Calculations on trigonal SeTeW in P-3m1 (calculated at 600 K) with r2SCAN+rVV10 yield a third-order force as a percentage of the second-order force for classical thermal displacements of 19, a 4ph percentage of the scattering rate of heat-carrying modes of 5 and a wave-like tunneling share of κL in percent of 1.
With r2SCAN, we obtain for YCuIn in P-62m a maximum phonon frequency of 198 cm⁻¹, a mean phonon frequency of 125 cm⁻¹, a Debye characteristic temperature from the first moment of the phonon spectrum of 240 K, a largest phonon band gap of 0 cm⁻¹, a ZPVE of 23.3 meV atom⁻¹ and a cV(298 K) of 0.271 kJ/(kg K).
Calculations on tetragonal SSeZn2 in P-4m2 with r2SCAN yield a conduction band edge slope dE_c/dT at 300 K with fixed lattice parameters of -0.22 meV/K, a conduction band edge shift due to zero-point motion in a fixed cell of -36 meV and a CB edge energy shift ΔEc at 300 K excluding lattice expansion of -82 meV.
With r2SCAN+rVV10, we obtain for Cu2CdSnTe2Se2 in Fmm2 (at 300 K) a third-order force as a percentage of the second-order force for classical thermal displacements of 23, a 4ph percentage of the scattering rate of heat-carrying modes of 19 and a wave-like tunneling share of κL in percent of 2.